Calculated properties

r²SCAN run on Mn3Rh4Ge [I4/mmm] finished: occupation n_3d per Mn atom = 5.5, EF-referenced center of mass of the occupied Mn 3d partial DOS = -2.60 eV, occupation n_4d per Rh atom = 8.5, EF-referenced center of mass of the occupied Rh 4d partial DOS = -2.61 eV, occupation n_4s per Ge atom = 1.4, EF-referenced center of mass of the occupied Ge 4s partial DOS = -9.59 eV
r²SCAN run on EuNiH₃ [Pm-3m, no. 221] finished: CIELAB lightness = 59, colour parameter a* = -3, CIELAB b* (+ yellow, − blue) = -4, C* = 6
r²SCAN run on ScMnNiP₂ [I-4m2, no. 119] finished: interband imaginary permittivity ε″ at 0.5 eV = 47, interband imaginary permittivity ε″ at 0.75 eV = 37, interband imaginary permittivity ε″ at 1 eV = 28, interband imaginary permittivity ε″ at 1.25 eV = 36, interband imaginary permittivity ε″ at 1.5 eV = 36, interband imaginary permittivity ε″ at 2 eV = 20
r²SCAN run on CoNi2Ir8 [C2/m] finished: DOS(EF) (with SOC) = 0.97 per eV per atom, E_coh with spin-orbit coupling = 5.89 eV per atom